Crystal  Symmetry  Case  Theory  Calculated minimum vertical band gap [eV]
Sn3GeO8  Cmmm  +1% [010] uniaxial strain  HSE06@PBE  2.631